Simulation summary

At the r2SCAN-D4//ωB97X-D3(BJ) level, the product complex (PC) for the ligand exchange Nb(CH3)2F3(g) + Al(CH3)3(g) → Nb(CH3)3F2(g) + Al(CH3)2F(g) (multiplicity = 1) (remark: not checked against measurements) shows a H_rel (298 K, separated reactants as zero) of -128.3 kJ mol⁻¹. According to TASK on r2SCAN+rVV10 geometries, the Re/o-ZrO2/Re stack in short circuit ((001)-oriented Pca2_1 film, (0001)-oriented metal) (film thickness: 8 cation planes, electrodes: hcp Re strained to the film, interfaces: abrupt, single domain, P reference: cubic fluorite) (remark: not checked against measurements; the electrode is strained by up to 6.0%) has a through-thickness electric field in the film (positive along P, negative against it) of 5.6 MV/cm. According to r2SCAN, vacancy-mediated migration of cadmium in CoSi2 (space group Fm-3m) (Si-site substitutional–vacancy pair, vacancy also on the Si site) (remark: not checked against measurements; a structure wasn't relaxed in its final electronic state; activation energies built on it missed their lab check) has an activation energy for migration in three dimensions of 1.85 eV and an energy of the highest solute–vacancy exchange transition state above the lowest-energy solute–vacancy pair of 1.85 eV. At the r2SCAN+rVV10 on rev-vdW-DF2 geometries level, an ordered monolayer of the sulfonic acid C4H10O3S (R-SO3H → RSO3* + H*, R = butyl, H* on a surface anion) on bare GaN(10-10) (2.43 molecules per nm², 2 per cell) (remark: this kind of calculation missed its lab check; such changes were mostly too negative) shows a coating-induced work function change Δφ from the vacuum level shift under flat-band conditions of -0.21 eV.